First-principles data

Crystal  System  Functional  Remark  Lattice thermal conductivity κL at 300 K including only the force-constant perturbation of the defect [W m-1 K-1]
4H-silicon carbide  rhenium atom occupying a silicon lattice site (Re_Si), hexagonal Si position in the 4H lattice, charge q = +1, 2 unpaired e⁻, free-carrier scattering omitted, defects at 1E20/cm3, directional avg.  PBEsol (partly with r2SCAN force constants) + T-matrix and Boltzmann transport  the same calculation in r2SCAN missed its lab check on dopants that give free carriers; the defect's scattering is probably a little low; leaves out scattering by the defect's spin or reorientation; from a small supercell, whose images affect the defect strongly  296